First-principles data

Within OFR2, rhombohedral GaRbH [R-3m] (with the lattice vectors of KGaH) is found to have an average DOS within approximately ±0.2 eV of the Fermi level of 0.043 states/eV per atom.